formula & symmetry & case & method & remark & result \\
\hline
metallic rhodium (Rh) & #225 & uniaxial deformation normal to the (110) planes, Poisson effect suppressed & DFT (r2SCAN) & run without spin, though a magnetic state lies lower at the highest stress & min. phonon freq. (6% tensile strain, small-supercell q-points, excl. Γ acoustic modes, imaginary if < 0) 2.65 THz; min. phonon freq. (9% tensile strain, small-supercell q-points, excl. Γ acoustic modes, imaginary if < 0) 1.69 THz \\
cadmium(II) telluride (CdTe) & #216 & (111) equi-biaxial tensile straining with free Poisson relaxation perpendicular to the plane & DFT (r2SCAN) & - & lowest normal-mode frequency of a small supercell at biaxial strain ε = 10% (centre-of-mass translations omitted, negative for an unstable mode) 0.97 THz; lowest normal-mode frequency of a small supercell at biaxial strain ε = 14% (centre-of-mass translations omitted, negative for an unstable mode) 0.30 THz \\
osmium (Os) & #194 & pure shear stress on the (0001) plane in the [2-1-10] direction & DFT (r2SCAN) & - & lowest phonon frequency on a small supercell's q-grid at shear strain γ = 7% (zone-center acoustic modes omitted, negative for an unstable mode) 1.92 THz \\
tungsten monocarbide (WC) & #187 & WC structure, under uniaxial compressive stress along [2-1-10] & DFT (r2SCAN) & the structure may change to another form before the highest stress; past the first instability in r2SCAN & lowest normal-mode frequency of a small supercell at 22% compression strain (center-of-mass translations omitted, negative for an unstable mode) -3.34 THz; lowest normal-mode frequency of a small supercell at 23% compression strain (center-of-mass translations omitted, negative for an unstable mode) -5.26 THz; lowest normal-mode frequency of a small supercell at 24% compression strain (center-of-mass translations omitted, negative for an unstable mode) -6.77 THz; lowest normal-mode frequency of a small supercell at 26% compression strain (center-of-mass translations omitted, negative for an unstable mode) -10.55 THz; lowest normal-mode frequency of a small supercell at 30% compression strain (center-of-mass translations omitted, negative for an unstable mode) -18.45 THz \\
zirconium mononitride (ZrN) & #225 & uniaxial deformation normal to the (100) planes, Poisson effect suppressed & DFT (r2SCAN) & - & min. phonon freq. (6% tensile strain, small-supercell q-points, excl. Γ acoustic modes, imaginary if < 0) 2.58 THz; min. phonon freq. (9% tensile strain, small-supercell q-points, excl. Γ acoustic modes, imaginary if < 0) 1.50 THz \\
platinum (Pt) & #225 & pure shear stress on the (110) plane in the [1-10] direction & DFT (r2SCAN) & a lower, probably false magnetic state was set aside & lowest phonon frequency on a small supercell's q-grid at shear strain γ = 3.5% (zone-center acoustic modes omitted, negative for an unstable mode) 1.98 THz \\
beryllia (BeO) & #186 & B4 structure, tensile axis ∥ [2-1-10], uniaxial stress state & DFT (r2SCAN) & past the first instability in r2SCAN & min. phonon freq. (22.5% tensile strain, small-supercell q-points, excl. Γ acoustic modes, imaginary if < 0) -2.16 THz \\
zirconium disilicide (ZrSi$_2$) & #63 & C49 phase (c < a < b setting), (100)[001] shear, remaining stress components relaxed to zero & DFT (r2SCAN) & - & lowest phonon frequency on a small supercell's q-grid at shear strain γ = 7% (zone-center acoustic modes omitted, negative for an unstable mode) 3.65 THz; lowest phonon frequency on a small supercell's q-grid at shear strain γ = 10.5% (zone-center acoustic modes omitted, negative for an unstable mode) 2.46 THz \\